HSE06 hybrid DFT predicts that the C_O–V_O center in monoclinic HfO2 (space group P21/c) (on O bonded to 4 Hf at 2.20 Å on average and O bonded to 3 Hf at 2.08 Å on average, magnetization 0 μB per cell at charge 0 and 1 μB per cell at charge -1) (remark: the host also self-traps holes; such energies were too low in their lab check) has a vertical emission energy if radiative (hole capture at charge -1) of 3.46 eV and a vertical photoionization energy (hole release from charge 0) of 5.57 eV.

HSE06 hybrid DFT gives Mn_Ti in rutile TiO2 (total magnetic moment 4 μB for q = +1 and 3 μB for q = 0) (remark: the same atoms are lower as another defect; depends on the cell's size; such energies were too low in their lab check) a vertical emission energy if radiative (electron capture at charge +1) of 1.95 eV.

HISS predicts that the Ti_Al–H_i center in wurtzite AlN (space group P63mc) (total magnetic moment 0 μB for q = 0 and 1 μB for q = -1) (remark: such values missed their lab check) has a vertical emission energy if radiative (electron capture at charge 0) of 1.46 eV, a vertical photoionization energy (electron release from charge -1) of 3.15 eV, a vertical emission energy if radiative (hole capture at charge -1) of 3.47 eV and a vertical photoionization energy (hole release from charge 0) of 5.16 eV.

HISS gives Se_i in cubic ZnSe (total magnetic moment 1 μB for q = +1 and 0 μB for q = 0) (remark: such values missed their lab check) a vertical emission energy if radiative (electron capture at charge +1) of 1.91 eV, a vertical photoionization energy (electron release from charge 0) of 2.69 eV, a vertical emission energy if radiative (hole capture at charge 0) of 0.17 eV and a vertical photoionization energy (hole release from charge +1) of 0.95 eV.

HISS predicts that Ni_Y in cubic Y2O3 (yttrium site having 6 oxygen neighbours, mean distance 2.28 Å, excess of spin-up over spin-down worth 1 μB at charge 0 and 2 μB at charge -1) (remark: the host also self-traps holes; such values missed their lab check) has a vertical emission energy if radiative (hole capture at charge -1) of 0.40 eV and a vertical photoionization energy (hole release from charge 0) of 3.22 eV.

DD-r2SCAN predicts that Cr on Sn's site in rutile SnO2 (space group P42/mnm) (net spin 2 μB at charge +2 and 1 μB at charge +1) (remark: the spin is unsure; such values missed their lab check) has a vertical emission energy if radiative (electron capture at charge +2) of 1.73 eV and a vertical photoionization energy (hole release from charge +2) of 2.26 eV.

r2SCAN meta-GGA predicts that Ag_Ti in tetragonal SrTiO3 (space group I4/mcm) (total magnetic moment 0 μB for q = +1 and 1 μB for q = 0) (remark: the same atoms are lower as another defect; one charge is never the lowest (negative U); depends on the cell's size; may include a distortion of the host itself; such energies were too low in their lab check) has a vertical emission energy if radiative (electron capture at charge +1) of 0.80 eV and a vertical photoionization energy (hole release from charge +1) of 1.50 eV.

HSE06 hybrid DFT predicts that the Hf_Ga–V_Ga center in β-Ga2O3 (4-fold O-coordinated Ga site (mean distance 1.84 Å) and 4-fold O-coordinated Ga site (mean distance 1.84 Å), total magnetic moment 1 μB for q = -1 and 0 μB for q = -2, metastable configuration for q = -1) (remark: it has rearranged away from the named sites; one charge is never the lowest (negative U); the host also self-traps holes; such energies were too low in their lab check) has a vertical emission energy if radiative (hole capture at charge -2) of 0.40 eV and a vertical photoionization energy (hole release from charge -1) of 2.84 eV.

HSE06 hybrid DFT predicts that the F_O–Li_Zn center in InGaZnO4 (space group P2/m) (with an ordered cation distribution, O site with local environment 3 In + 1 Zn, mean neighbour distance 2.12 Å, net spin moment 1 μB when the charge is +1 and 0 μB when it is 0, in a metastable geometry when it is +1) (remark: such energies were too low in their lab check) has a vertical emission energy if radiative (electron capture at charge +1) of 1.63 eV and a vertical photoionization energy (hole release from charge +1) of 1.39 eV.

HSE06 hybrid DFT gives the C_Si–N_Si center in diamond cubic Si (space group Fd-3m) (total magnetic moment 1 μB for q = 0 and 0 μB for q = -1) (remark: such energies were too low in their lab check) a vertical emission energy if radiative (electron capture at charge 0) of 0.44 eV, a vertical photoionization energy (electron release from charge -1) of 0.68 eV, a vertical emission energy if radiative (hole capture at charge -1) of 0.46 eV and a vertical photoionization energy (hole release from charge 0) of 0.70 eV.

r2SCAN meta-GGA predicts that a vacancy of In next to interstitial F in bixbyite In2O3 (space group Ia-3) (on the In site with 6 O neighbours at a mean 2.19 Å, net spin 2 μB at charge 0 and 1 μB at charge -1) (remark: the same atoms are lower as another defect; one charge is never the lowest (negative U); the host also self-traps holes; such energies were too low in their lab check) has a vertical emission energy if radiative (hole capture at charge -1) of 0.43 eV.

HSE06 hybrid DFT predicts that the C_O–Li_i center in quartz (SiO2) (space group P3221) (N↑ − N↓ equivalent to 1 μB at q = +2 and 2 μB at q = +1, higher-lying local minimum at q = +2) (remark: one charge is never the lowest (negative U); it has rearranged away from the named sites; the pair isn't bound at some charges; such energies were too low in their lab check) has a vertical emission energy if radiative (electron capture at charge +2) of 5.93 eV and a vertical photoionization energy (hole release from charge +2) of 1.89 eV.